DFT results

1. bare Pt(111), ordered monolayer of the phosphonic acid C18H39O3P (R-PO(OH)2 → RPO3H* + ½ H2, R = octadecyl), 3.75 molecules per nm², 1 per cell: optB88-vdW on rev-vdW-DF2 geometries (remark: not checked against measurements; noisy by about 0.05 eV) bare-surface work function Φ_0 6.00 eV
2. bare Ir(111), ordered monolayer of the thiol C10H5F17S (R-SH → RS* + ½ H2, R = 1H,1H,2H,2H-perfluorodecyl), 3.14 molecules per nm², 2 per cell: BEEF-vdW on rev-vdW-DF2 geometries (remark: not checked against measurements) bare-surface work function Φ_0 5.72 eV